BaPtGa₃ (#107); TM; ΔHf: -0.6 eV per atom
HfTiSi (P4/nmm); MACE-MPA-0 (machine-learned potential); G_Hill: 72.72 GPa; isotropic Young's modulus in the Voigt–Reuss–Hill (VRH) scheme: 188.9 GPa; C11: 185.5 GPa; C12: 137.8 GPa; C13: 118.0 GPa; C33: 316.8 GPa